Computed values

Pb adatom on free-standing 1L 1H-MoS₂ with one V_Mo point defect was studied in r2SCAN+rVV10 (remark: this method missed its lab check), where its binding energy (at its deepest site, against the free atom, positive if bound) equals 4.07 eV, its energy relative to the free atom (at the transition state for passing through) equals -2.79 eV, its energy relative to bulk Pb (at its deepest site) equals -0.97 eV, its energy relative to bulk Pb (at the transition state for passing through) equals 0.32 eV, its energy relative to an adatom on the pristine sheet (at its deepest site) equals -2.96 eV and its energy relative to an adatom on the pristine sheet (at the transition state for passing through) equals -1.67 eV. Within ωB97M-V//r2SCAN+rVV10 with a CCSD(T) cluster correction, the reaction Si3H8(g) + H* → SiH3* + Si2H6(g) (exchange with a surface group; the molecule's Si atom gives one of its own H atoms to the leaving group, and takes the surface's) at a surface Ge atom next to Ge on Si(001) surface with a 2×1 surface unit cell and H termination (2.36 nm² cell) (remark: not checked against measurements) is found to have an activation barrier (from the adsorbed state) of 2.11 eV, a transition-state energy (relative to the separated reactants) of 1.51 eV, a reverse barrier (from the adsorbed products) of 2.26 eV and an overall barrier (largest rise from any state to a later one, desorption included) of 2.11 eV. gaseous Ni(CO)(PF3)⁻ (doublet, anion of: carbonyl(trifluorophosphine)nickel) was studied in ωB97X-D3(BJ), where its zero-point energy equals 0.447 eV, its lowest harmonic wavenumber equals 17 cm-1 and its highest harmonic wavenumber equals 1951 cm-1. the gas-phase dissociative ionization e⁻ + Zn(nPr) → Zn + nPr⁺ (rearranged) + 2 e⁻ was studied in r2SCAN-D4//ωB97X-D3(BJ) (remark: not checked against measurements), where its thermochemical threshold energy at 0 K equals 7.77 eV. Within DFT-PBEsol, vacancy-compensated layered hexagonal Al₀.₆₇Sc₀.₃₃N (buckling fixed at zero, 12.5 cation% Be, 4.17% of N sites vacant) (stress-free, one quasi-random Al26Sc16Be6N46 cell) (remark: not checked against measurements) is found to have a lattice constant a of 3.411 Å and a lattice constant c of 4.279 Å. Within rev-vdW-DF2//r2SCAN+rVV10, Hf(NO3)4 adsorbed on a full inhibitor layer of acetic acid (bound by AcOH + NH2* → C2H3O2* + NH3; 4.3 per nm²) on amorphous Si₃N₄ with 4.3 NH₂ and 4.3 NH per 100 Å² of surface (1.16 nm² cell) (remark: not checked against measurements; one patch of a glass that a learned potential made; the slab has a lower form) is found to have a molecular adsorption energy (negative if bound) of -1.10 eV. *Al(C₂H₅)₂ → *Al(C₂H₅) + *C₂H₅ on the Al-terminated (110) facet of Al₃Ti was studied in harmonic transition-state theory on rev-vdW-DF2 (remark: this method missed its lab check on barriers; no saddle, as the path falls straight to the products), where its log10 of the forward rate constant in s⁻¹ (200 °C) equals 12.1, its log10 of the forward rate constant in s⁻¹ (300 °C) equals 12.1, its log10 of the forward rate constant in s⁻¹ (400 °C) equals 12.1 and its log10 of the backward rate constant in s⁻¹ (300 °C, per site at unit coverages) equals 11.9. HfO₂:Nd (Pca2₁, 12.5% cation-site substitution, 3.12% of O sites vacant for charge balance) (stress-free, one quasi-random Hf28Nd4O62 cell, single domain, axis 1 the long one and 3 along the polarization as counted from fluorite) was studied in DFT-r2SCAN (remark: not checked against measurements; the polar phase is strongly distorted), where its elastic constant C44 equals 75 GPa, its elastic constant C55 equals 61 GPa and its elastic constant C66 equals 84 GPa. SiClF₃(ads) → SiClF₂(ads) + F(ads) on Si-terminated C54-phase TiSi₂(111) was studied in harmonic transition-state theory on rev-vdW-DF2 (remark: this method missed its lab check on barriers; DFT didn't follow the whole path), where its log10 of the forward rate constant in s⁻¹ (200 °C) equals 3.6, its log10 of the forward rate constant in s⁻¹ (300 °C) equals 5.0, its log10 of the forward rate constant in s⁻¹ (400 °C) equals 6.0, its log10 of the backward rate constant in s⁻¹ (300 °C, per site at unit coverages) equals 3.0 and its log10 of the reaction probability per collision from the gas (300 °C) equals -8.8. H2O adsorbed on a full inhibitor layer of acetic acid (bound by AcOH + OH* → C2H3O2* + H2O; 5.4 per nm²) on non-crystalline Al₂O₃ with 7.2 surface OH groups per square nanometer (1.11 nm² cell) was studied in r2SCAN+rVV10 (remark: one patch of a glass that a learned potential made; the slab has a lower form), where its shortest distance from the molecule's O to the surface's Al equals 1.85 Å, its shortest distance from the molecule's H to the surface's O equals 1.51 Å, its elongation of the molecule's most stretched O-H bond on adsorption equals 6 % and its net Bader charge of the adsorbed molecule equals -0.08 e. A Zr atom (bonded to 4 Cl and H) of intact adsorbed ZrCl4 on hydrogen-passivated Si(100)-2×1 surface with a single H on every dimer atom (coverage 0.85 per nm²) was studied in HSE06 ΔSCF on r2SCAN+rVV10 geometries (remark: not checked against measurements; less sure, as electrons probably drifted into a level that the hole pulls down; less sure for a transition metal in a compound), where its core-level Zr 3d5/2 binding-energy shift (relative to Zr bonded to 4 Cl in gaseous ZrCl4) equals -1.87 eV. Within r2SCAN+rVV10, Si on W's site in free-standing monolayer 2H-WSe2 (remark: a lower bound, as the guest's own compounds aren't counted; not checked against measurements) is found to have a formation energy when neutral (W-rich, with Si from diamond-structure Si) of 3.48 eV and a formation energy when neutral (Se-rich, with Si from diamond-structure Si) of 1.86 eV. anatase TiO2 with 1 Al for Ti and 1 Cl for O in 8 formula units (lowest arrangement found, stress-free, space group P1, the ideal anatase cell's axes a ≤ b) was studied in r2SCAN+rVV10 (remark: this method missed its lab check; the cell is polar, so this may be a frozen ferroelectric's response), where its soft-mode frequency along a equals 295 cm-1, its soft-mode frequency along b equals 75 cm-1, its soft-mode frequency along c equals 354 cm-1, its soft-mode share of the ionic permittivity along a equals 0.36, its soft-mode share of the ionic permittivity along b equals 0.16 and its soft-mode share of the ionic permittivity along c equals 0.14. Within r2SCAN+rVV10 on rescaled rev-vdW-DF2 geometries, Al/Ni-terminated NiAl(110) with one Ni atom 4.2 Å below the surface replaced by Si (remark: the same calculation in rev-vdW-DF2 missed its lab check on pure metals) is found to have a substitution energy (Si taken from solid Si, Ni returned to ferromagnetic solid Ni) of 2.22 eV. Within ωB97M-V//ωB97X-D3(BJ), the SeO⁺ + F dissociation pathway of isolated SeOF⁺ (remark: not checked against measurements) is found to have a dissociation energy at 0 K of 3.52 eV. The v_O–Hᵢ pair in monoclinic hafnia (space group P2₁/c) (charge -1, on the O site with 4 Hf at 2.14 to 2.25 Å, atom: Hf with 1 H at 1.97 Å and 6 O at 2.07 to 2.28 Å, 2.0 Å from the defect) was studied in HSE06 ΔSCF on r2SCAN geometries (remark: such values missed their lab check, which had only other elements; the frozen core may make Hf's shifts 10 to 20% too large), where its core-level Hf 4f binding-energy shift (relative to the perfect crystal) equals -1.28 eV. Within HSE06 on r2SCAN+rVV10 geometries, polar orthorhombic ZrO₂ containing Sn on 6.25% of cation sites and uncompensated V_O on 3.12% of O sites (stress-free, one quasi-random Zr30Sn2O62 cell, uniform polarization reversal through the tetragonal structure) (remark: not checked against measurements; the tetragonal structure is distorted; the reversed state isn't stable) is found to have a barrier to reach the tetragonal phase of 22.4 meV per formula unit. GaN (gallium nitride) (space group P6₃mc) (wurtzite structure, under a constant hydrostatic tension of 2 GPa, in shear on (0001) along [1-100], other stresses relaxed, stress and strain counted from the hydrostatic state) was studied in DFT-r2SCAN, where its distance between the Ga-N neighbours that the load stretches most (at 0% shear strain) equals 1.962 Å, its distance between the Ga-N neighbours that the load stretches most (at 1.4% shear strain) equals 1.962 Å, its distance between the Ga-N neighbours that the load stretches most (at 3.5% shear strain) equals 1.963 Å, its distance between the Ga-N neighbours that the load stretches most (at 7% shear strain) equals 1.966 Å, its distance between the Ga-N neighbours that the load stretches most (at 10.5% shear strain) equals 1.972 Å and its distance between the Ga-N neighbours that the load stretches most (at 14% shear strain) equals 1.980 Å. The Hᵢ–Nᵢ pair in AlN (aluminum nitride) (charge -2) was studied in DFT-r2SCAN, where its Bader charge of N (one atom 4.0 Å from the defect's centre) equals -2.39 e. One Ar atom in normal-density amorphous SiO₂ generated by bond switching (at one cell's bottleneck, in a ring of 7 Si and 7 O atoms, centred 2.33 Å from the nearest atom of the undisturbed glass, closest contact Ar to O 2.62 Å) was studied in r2SCAN+rVV10 (remark: the glass is a bond-switching model), where its length of the hop over the barrier equals 4.4 Å, its largest net move of an atom of the glass in the hop over the barrier equals 0.4 Å, its barrier of that single hop from its shallower side (at coarser settings) equals 0.52 eV and its barrier of that single hop from its deeper side (at coarser settings) equals 0.61 eV. Within PBE0-D3(BJ)//ωB97X-D3(BJ), electron-attachment-induced CO loss from gas-phase Ir(SiH₃)(CO)₂ giving Ir(SiH₃)(CO)⁻ (remark: not checked against measurements; includes a large, rough spin-orbit shift) is found to have a thermochemical threshold energy at 0 K of 0.13 eV. Within B2GP-PLYP-D3(BJ)//ωB97X-D3(BJ), the gas-phase dissociation GeH(NMe2)2 → Ge(NMe2)2 + H (remark: not checked against measurements) is found to have a bond dissociation energy at 0 K of 1.24 eV. Within LAK, GaPdY (space group Pnma) (r2SCAN structure, axes b < a < c) is found to have a ballistic conductance per area (across the (111) plane) of 0.493 ×10¹⁵ S/m². a Si DB with three Si nearest neighbours near the interface of Si(001)/SiO₂/HfO₂ (0.6 Å into the Si from interface 4, the lower (001) face of Si against SiO2, total charge 0, reaction: Si-F + H2O → Si-OH + HF) was studied in r2SCAN+rVV10 + transition-state theory with a kT/h prefactor (remark: one path at one site in one model; not checked against measurements), where its log10 of the zero-point-corrected forward rate per second (at 125 °C) equals -3.2, its log10 of the zero-point-corrected forward rate per second (at 400 °C) equals 3.6, its log10 of the zero-point-corrected reverse rate per second (at 125 °C) equals 0.4 and its log10 of the zero-point-corrected reverse rate per second (at 400 °C) equals 5.8.